DFT results

## TiCuAl$_{2}$ (P4/mmm, No. 123)
MACE-MPA-0 (machine-learned potential) results
remark: doubtful: it relaxed to a cell whose proportions differ from the given one's by over 8%
elastic constant C44: 90.91 GPa
Poisson's ratio (Hill average): 0.289
longitudinal speed of sound in a polycrystal: 6.668 km/s
transverse speed of sound in a polycrystal: 3.630 km/s
elastic Debye temperature: 493.9 K

## NbPt$_{3}$ (I4/mmm, No. 139)
MACE-MPA-0 (machine-learned potential) results
elastic constant C44: 148.8 GPa
Poisson's ratio (Hill average): 0.316
longitudinal speed of sound in a polycrystal: 4.932 km/s
transverse speed of sound in a polycrystal: 2.556 km/s
elastic Debye temperature: 337.8 K

## La3Sb2Te (P63/mmc)
PET-MAD-S 1.6 (machine-learned potential) results
elastic constant C44: 36.85 GPa
Poisson's ratio (Hill average): 0.277
longitudinal speed of sound in a polycrystal: 3.737 km/s
transverse speed of sound in a polycrystal: 2.075 km/s
elastic Debye temperature: 209.9 K

## CdHg$_{2}$Zn$_{2}$S$_{5}$ (R3m, No. 160)
Stillinger-Weber (force field) results
elastic constant C44: 26.58 GPa
Poisson's ratio (Hill average): 0.328
longitudinal speed of sound in a polycrystal: 4.578 km/s
transverse speed of sound in a polycrystal: 2.317 km/s
elastic Debye temperature: 272.8 K

## Co$_{2}$AuSn (P4/mmm, No. 123)
PET-OMat-S (machine-learned potential) results
elastic constant C44: 88.37 GPa
Poisson's ratio (Hill average): 0.312
longitudinal speed of sound in a polycrystal: 4.287 km/s
transverse speed of sound in a polycrystal: 2.241 km/s
elastic Debye temperature: 304.8 K

## TiRhCo$_{2}$ (P4/mmm, No. 123)
SevenNet-l3i5 (machine-learned potential) results
elastic constant C44: 73.78 GPa
Poisson's ratio (Hill average): 0.363
longitudinal speed of sound in a polycrystal: 5.421 km/s
transverse speed of sound in a polycrystal: 2.515 km/s
elastic Debye temperature: 360.0 K

## Cu$_{7}$Pb (I4/mmm, No. 139)
MACE-MPA-0 (machine-learned potential) results
elastic constant C44: 37.40 GPa
Poisson's ratio (Hill average): 0.377
longitudinal speed of sound in a polycrystal: 3.781 km/s
transverse speed of sound in a polycrystal: 1.679 km/s
elastic Debye temperature: 235.7 K

## HfPdGa (P-62m)
HSE06 results
elastic constant C44: 96.71 GPa
Poisson's ratio (Hill average): 0.286
longitudinal speed of sound in a polycrystal: 4.761 km/s
transverse speed of sound in a polycrystal: 2.604 km/s
elastic Debye temperature: 335.1 K

## CdIn2GeSb4 (I-42m)
MACE-MPA-0 (machine-learned potential) results
elastic constant C44: 22.20 GPa
Poisson's ratio (Hill average): 0.331
longitudinal speed of sound in a polycrystal: 3.424 km/s
transverse speed of sound in a polycrystal: 1.720 km/s
elastic Debye temperature: 176.6 K

## TaRuFeIn (F$\bar{4}$3m, No. 216)
vdW-DF3-opt2 results
elastic constant C44: 110.5 GPa
Poisson's ratio (Hill average): 0.298
longitudinal speed of sound in a polycrystal: 5.379 km/s
transverse speed of sound in a polycrystal: 2.886 km/s
elastic Debye temperature: 389.2 K

## La$_{6}$CuPdAl$_{6}$Si$_{4}$ (P$\bar{6}$2m, No. 189)
PET-MAD-S 1.6 (machine-learned potential) results
elastic constant C44: 55.93 GPa
Poisson's ratio (Hill average): 0.322
longitudinal speed of sound in a polycrystal: 4.396 km/s
transverse speed of sound in a polycrystal: 2.251 km/s
elastic Debye temperature: 266.7 K

## Li$_{3}$AgF$_{6}$ (R3, No. 146)
SevenNet-0 (machine-learned potential) results
elastic constant C44: 12.78 GPa
Poisson's ratio (Hill average): 0.358
longitudinal speed of sound in a polycrystal: 4.446 km/s
transverse speed of sound in a polycrystal: 2.091 km/s
elastic Debye temperature: 313.4 K